Computed values

an extra Au atom in amorphous Si3N4, charge 0, mean over cells' lowest sites
functional: r2SCAN
remark: this method missed its lab check; a learned potential made the glass; the guest binds to a flaw of the glass in some cells
first-neighbour distance of the Au atom: 2.21 Å

Ru(0001) with 0.25 ML of O in hcp hollows, (2×2), band of the bend of CH bonded to two C and Pt (mixed with the C-C stretch of CH bonded to two C and Pt; rock of CH3 bonded to C; the 4th highest in wavenumber of 7 such; one mode per cell) at the reacting site after the step Pt(MeCp)Me3 → Pt(MeCp)Me2* + Me*, cell area 1.0 nm²
functional: rev-vdW-DF2
remark: such values missed their lab check in r2SCAN+rVV10; the product may have lower forms
harmonic vibrational frequency: 982 cm-1

solution-phase reaction C9H7NO + [Hf(OH)6]²⁻ → H2O + [Hf(C9H6NO)(OH)5]²⁻ (solvent: water), ligand, in any protonation state: 8-hydroxyquinolinate
functional: ωB97M-V/C-PCM//B3LYP-D4 with no outer waters
remark: not checked against measurements, and ωB97M-V/SMD's mean absolute error on binding constants is 9.3 log units
logarithm of the equilibrium constant (log_10 K) at 25 °C: 2.5

the reaction MoOCl3* → MoCl3* + O* on Mo(110) precovered with 7.1 CH3 per nm², 1.12 nm² cell
functional: RPBE//rev-vdW-DF2
remark: the layer rearranges into a higher form than its reference, and a lower one may exist; the saddle has no imaginary mode on a rigid slab; further bonds break past the saddle
intrinsic activation energy of the surface step, from the adsorbed reactant: 0.50 eV

Si(111), with one OH on each top Si atom, band of the Si-O stretch of O bonded to Hf and Si (mixed with the bend of OH bonded to Si; one mode per cell) at the reacting site after the step O-H* + HfCl4 → O-HfCl3* + HCl, 1.2 nm² cell
functional: rev-vdW-DF2
remark: an idealized termination; the product may have lower forms
mean length of the bonds involved in the stretch: 1.661 Å

clean Nb(110), ordered monolayer of the amine C12H27N (R-NH2 → RNH2*, R = dodecyl), coverage 3.72 molecules nm⁻², 2 per surface cell
functional: r2SCAN+rVV10 on rev-vdW-DF2 geometries
remark: not checked against measurements
ΔE_rxn per molecule (vs uncoated surface + gas, negative if favourable): -1.99 eV
Φ_bare: 4.66 eV

fluorinated (-111) facet of m-HfO2 carrying 18.3 F per nm², recoil ejection of O from the surface, 1.31 nm² slab at 0 K, O launched along the outward normal from 2.94 Å below the top atom, 4 bonds to substrate Hf
functional: HSE06 on r2SCAN geometries
remark: not checked against measurements
energy to remove a neutral O atom to infinity without relaxation: 9.24 eV

α-cristobalite SiO2(101) with 4.9 single silanols per nm², etch step (*O)3Si(NH2) + HCl(g) → (*O)2SiCl(NH2) + *OH (HCl breaking the Si-O back bond), 1.63 nm² cell
functional: HSE06-D3(BJ)//r2SCAN+rVV10 with a CCSD(T) cluster correction
remark: r2SCAN+rVV10 missed its lab check on barriers; a higher saddle may lie on the way; a proton is already shared or passed in the adsorbed state
intrinsic activation barrier (referenced to the adsorbed reactants): 1.93 eV
effective barrier (largest energy rise from an earlier to a later state along the pathway): 1.93 eV

In2O3 in the amorphous phase, O atom (bonded to 4 In; 3.97 Å from the defect) at an O vacancy (charge +2; the missing O was bonded to 3 In; nearest metals In at 2.2 Å, In at 2.4 Å, In at 2.6 Å, In at 3.0 Å and In at 3.4 Å)
functional: r2SCAN
remark: such values missed their lab check; a learned potential made the glass
¹⁷O quadrupolar coupling constant C_Q: 2.01 MHz
asymmetry ηQ of the quadrupole coupling tensor: 0.61

gas-phase ion-pair formation e⁻ + Mg(EtCp)(OH) → Mg(EtCp)⁺ + OH⁻ + e⁻
functional: r2SCAN-D4//ωB97X-D3(BJ)
remark: not checked against measurements
thermochemical threshold at 0 K: 9.33 eV

magnesium oxide (MgO), pair made of Na replacing Mg and a Mg vacancy, charge +1, spin 2, about C2v symmetry, nucleus: O with 5 Mg at 2.12 to 2.23 Å, 2.91 Å from the atom with the most spin, mean of 2 alike
functional: HSE06
PAW-sphere p spin population of the atom: 0.610 electrons

the reactant complex of the gas-phase protolysis RuF5 + HI → RuF4I + HF, quartet
functional: ωB97X-D3(BJ)
r(Ru–F) of the scissile bond: 1.84 Å
Ru-F MBO (bond broken on reaction): 0.84
r(H–I) of the scissile bond: 1.61 Å
H-I MBO (bond broken on reaction): 0.96
Ru-I bond distance (bond that forms during the reaction): 2.78 Å
bond order (Mayer) of the Ru–I bond formed on going from reactants to products: 0.62

initial complex formed between InF3 and HBr in the gas phase before protolytic cleavage to InBrF2 and HF, 2S+1 = 1
functional: PW6B95-D3(BJ)//ωB97X-D3(BJ)
remark: not checked against measurements
ΔH(298 K) relative to separated reactants: -47.3 kJ mol⁻¹

freestanding AlN thin film with (11-20) orientation and 10 cation layers derived from the wurtzite structure (P63mc), 4 H2O(ads) per side per cell, cell area 27 Å²
functional: one-shot HSE06 on r2SCAN+rVV10 orbitals and geometries
remark: not checked against measurements; some molecules are loosely bound and turn easily; sensitive to the arrangement of H; the k-mesh can miss a band edge
energy from the valence band maximum to the vacuum level (average of both surfaces): 6.61 eV
electron affinity averaged over both surfaces: 0.90 eV

pristine m-ZrO2(-111), ordered monolayer of the thiol C11H24OS (R-SH → RS* + H*, R = 11-hydroxyundecyl, H* on a surface anion), coverage 2.25 molecules nm⁻², 1 per surface cell
functional: r2SCAN+rVV10 on rev-vdW-DF2 geometries
remark: not checked against measurements
ΔE_rxn per molecule (vs uncoated surface + gas, negative if favourable): -2.58 eV

bare cubic TaN(100), distorted, surface N atom (bonded to 5 Ta, and to Si of the adsorbate; 0.6 Å below the adsorbate-free surface's top heavy atom) beside intact adsorbed SiH2(NEt2)2, coverage 0.65 per nm²
functional: r2SCAN+rVV10
remark: the thin slab distorts; the surface is metastable, as it has a lower form
minimum bond distance r_min(N–Ta): 2.25 Å
maximum N–Ta bond length: 2.41 Å
N–Si bond length to the adsorbate: 1.74 Å

a free-standing (111) film of 5 cation layers cut from polar orthorhombic (Pca21) Hf0.5Zr0.5O2, polar axis c, Hf and Zr in alternate planes, with 2 × (O replaced by NH) on each face per 45 Å² cell
functional: r2SCAN on r2SCAN+rVV10 geometries
remark: not checked against measurements; sensitive to the arrangement of H
vacuum level (VL) offset of the +P face with respect to the −P face: -1.32 eV

amorphous InZnO_x (In/Zn = 5/1), O atom (neighbours In at 2.10 Å (which has 6 O), In at 2.19 Å (6 O), In at 2.29 Å (6 O), In at 2.39 Å (6 O)), defect-free, melt-quenched sample 6, broadened by 1 eV, energy scale aligned to the experimental peak of ZnO
functional: r2SCAN with half a core hole
remark: not checked against measurements; a learned potential made the glass
X-ray absorption cross-section σ at O K-edge peak 1 of 4: 1.34 Mb
X-ray absorption cross-section σ at the 2nd of 4 O K-edge peaks: 0.59 Mb
σ_peak (O K-edge XAS, peak 3 of 4): 0.92 Mb
cross section at the 4th of 4 maxima in the O K-edge XANES: 0.44 Mb

the aqueous cleavage of the Si-Si bond of SiH(SiH3)2-SiH3 (a cluster model of silicon) by HF2⁻, no further explicit waters, etchant at 1 mol/L, an alternative to the lowest path found, associative path
functional: DLPNO-CCSD(T)/CBS//B3LYP-D4 plus ωB97M-V/SMD solvation
remark: this method missed its lab check; with so few waters the barrier may be far off
largest free energy barrier at 25 °C measured from the reactants or any preceding minimum: 98.0 kJ mol⁻¹

RuTi (Pm-3m), Zn migration by the vacancy mechanism, on Ti's site, paired with a vacancy of Ti
functional: r2SCAN
Bader charge on Zn in the most stable configuration: 0.16 e
magnetic moment of the zinc atom in the minimum-energy configuration: 0 μ_B
ΔV_rel (ground state): -8.3 Å3
closest Zn-Ru contact in the lowest-energy structure: 2.68 Å
closest Zn-Ti contact in the lowest-energy structure: 2.98 Å

copper (Cu) (#225), substitutional Rh atom
functional: PBEsol on r2SCAN geometries
remark: not checked against measurements
dissolution energy of Rh, referenced to bulk Rh: 0.06 eV

the gas-phase dissociative ionization e⁻ + Al(allyl)3 → Al(allyl)2 + allyl⁺ + 2 e⁻
functional: CCSD(T)//ωB97X-D3(BJ)
remark: not checked against measurements
thermochemical threshold at 0 K: 10.87 eV

germanium (Ge), substitutional Na atom, q = -3, Na relaxed into a vacancy–Na_i-like complex, phonon–electron scattering omitted, n_def = 1 × 10^20 cm^-3
functional: r2SCAN + T-matrix and Boltzmann transport
remark: this method missed its lab check on dopants that give free carriers; rough, as an atom is too loosely held to be harmonic
lattice thermal conductivity at 300 K with a boundary scattering length of 20 nm: 5.38 W/(m·K)
lattice thermal conductivity at 300 K with a boundary scattering length of 100 nm: 8.74 W/(m·K)
lattice thermal conductivity at 300 K with a boundary scattering length of 1000 nm: 13.0 W/(m·K)

near-interface V_O, amorphous Al2O3 on 1L WSe2, 5.5 Å deep in the a-Al2O3 layer measured from interface 2, bonded to 3 Al
functional: TASK
remark: one site in one model; a metastable level in HSE06; the same calculation in HSE06 missed its lab check
thermodynamic charge transition level ε(+1/0) relative to the valence band maximum of monolayer WSe2: 1.11 eV